DFT results

Calculations on CeYAg4In2 [P4/mmm] with MACE-MPA-0 (machine-learned potential) yield a bulk elastic modulus of 67 GPa. Calculations on orthorhombic molybdenum trisulfide (MoS3) [Pnma, No. 62] (ε_biax = -1.2% in the (001) plane) with r²SCAN+rVV10 yield a cell volume per atom of 24.1 Å³ per atom. Calculations on tetragonal Ca2Cu6P5 [I4/mmm, No. 139] (ε_biax = -1.6% in the (001) plane) with DFT (r2SCAN) yield a perpendicular strain ε⊥ along the (001) normal of 1.441 %. With r²SCAN+D3(BJ), we obtain for orthorhombic hafnium pentatelluride (HfTe5) [Cmcm, No. 63] a formation energy per atom of -0.51 eV/atom. With DFT (r2SCAN), we obtain for Ta4Ni3 [P6/mmm] a N(E) within ~0.2 eV of EF of 0.840 states/eV per atom, a VRH shear modulus G of 127.8 GPa, a VRH Young's modulus of 322.6 GPa, an elastic constant C11 of 423.9 GPa, an elastic constant C12 of 127.4 GPa and an elastic constant C13 of 121.9 GPa. Calculations on orthorhombic BaSrNi2Zn2Ge4 [C222, No. 21] (under 4 GPa pressure) with hybrid DFT (HSE06) yield a cell volume per atom of 18.5 Å³ per atom. With SOGGA11, we obtain for In4GaP4As [R3m] a formation energy per atom of -0.20 eV/atom. With r²SCAN+D3(BJ), we obtain for triclinic C26H18Se2 [P-1, No. 2] (under 4 GPa pressure) a calculated band gap of 1.82 eV. Calculations on monoclinic In3Ga2PAs4 [Cm, No. 8] with DFT (r2SCAN) yield an a of 13.80 Å, a lattice parameter b of 4.160 Å, a lattice parameter c of 10.20 Å, a ρ of 5.297 g/cm3, a nearest-neighbor distance averaged over all atoms of 2.478 Å and a conventional unit-cell parameter β of 119.3 °. Calculations on tetragonal La2ZrO2 [I4/mmm, No. 139] with MS1 yield a N(E) within ~0.2 eV of EF of 1.476 states/eV per atom. Calculations on monoclinic Sc2AlNbO7 [C2/m, No. 12] (C2/m-type order, 100% pairs of dissimilar atoms) with SevenNet-l3i5 (machine-learned potential) yield a polycrystalline transverse sound velocity of 3.437 km s⁻¹ and a Debye temperature ΘD from the average sound velocity of 482.3 K. With DFT (LDA), we obtain for L21 HfCo2Sn a N(E) within ~0.2 eV of EF of 0.892 states/eV per atom, an avg. Fermi velocity vF of 2.124 10⁵ m/s, a spin polarization near the Fermi level of -27.34 % and a highest spin moment of any atom of 0.782 μ_B.